DFT results

(100) MnP-type nickel monosilicide surface, 7.7 Å film
functional: DFT-PBEsol
work function: 4.90 eV
observed: NiSi (Pnma): work function 4.84 eV

vacancy-ordered double perovskite cesium hexaiodoplatinate(IV), (111) face, 19.5 Å film
functional: DFT (r2SCAN)
mean distance to the nearest neighbour: 2.999 Å
distance between the film's outermost nuclei: 16.51 Å
shortest distance between two atoms: 2.698 Å

(100) GaAl2As3 surface in I-4m2, 4.1 Å film
functional: revPBE
remark: doubtful: it includes the strain energy of another functional's geometry
surface energy: 0.49 J/m²

HfTaSe4 in P2/m, sheet, 1 layer
functional: DFT (LDA)
remark: doubtful: it includes the strain energy of another functional's geometry
energy of formation: -0.98 eV per atom

ZrSnTe4 in P-3m1, Bi-on-Te substitution (next to 3 Zr), 25% Bi
functional: PBE+D3(BJ)
density of states within about 0.4 eV of the Fermi level: 0.598 states/eV per atom

MgCu2O4 in C2/c
functional: DFT-PBE
calculated widest gap near the Fermi level: 0.654 eV
calculated gap between filled and empty levels: 0.654 eV

(0001) alpha-quartz silicon(IV) oxide surface, 5.5 Å film
functional: DFT-PBE
ionization potential: 8.32 eV
observed: SiO2 (amorphous): ionisation energy 9.4 eV

defect chalcopyrite mercury selenogallate in I-4, neutral Se antisite on the Ga site (site 2 of 2), 35-atom cell
functional: DFT (r2SCAN)
mean outward shift of the defect site's first shell of neighbours: 0.231 Å
largest shift of a host atom: 0.327 Å

MnFeAs in P-62m
functional: SevenNet-l3i5 (machine-learned potential)
energy of formation: -0.26 eV per atom

MgZn4S5 in R3m, I-on-S substitution (site 1 of 5), 5% I
functional: DFT (LDA)
lattice constant a: 3.813 Å
lattice constant c: 47.06 Å
mean distance from the doped site to its 4 nearest neighbours: 2.868 Å
change in volume per atom: 2.514 %

D019 Fe3Ge in P63/mmc, (0001) surface, 4.2 Å film
functional: DFT (LDA)
calculated band gap: 0.00 eV

(10-10) ε-elemental iron surface, 17.0 Å film
functional: PET-OMAD-S (machine-learned potential)
surface energy: 3.26 J/m²
observed: Fe (Im-3m): mean surface energy 1.95 J/m² (in ultra high vacuum or helium)

Cd2ZnTe3 in C2
functional: DFT-PBEsol
energy of formation: -0.38 eV per atom

ZrTi5N6 in C2/m
functional: DFT-PBEsol
density of states within about 0.4 eV of the Fermi level: 0.400 states/eV per atom

MnNiSeTe in P3m1, (11-20) surface, 7.8 Å film
functional: DFT-PBE
remark: doubtful
work function: 4.79 eV

(010) GaAl4As5 surface in Cm, 8.0 Å film
functional: MACE-MPA-0 (machine-learned potential)
surface energy: 0.63 J/m²